{"formula": "barium iron lead oxide Ba3Fe2PbO9", "sg": "P-3m1", "xc": "DFT (PBEsol)", "remark": "not the ground state", "density of states within about 0.4 eV of the Fermi level [states/eV per atom]": 0.285, "spin polarisation near the Fermi level [%]": -25.93, "largest spin moment on one atom [μB]": 2.827}
{"formula": "Ge5Si3C6", "sg": "Cm", "xc": "r2SCAN+rVV10", "density of states within about 0.4 eV of the Fermi level [states/eV per atom]": 0.098}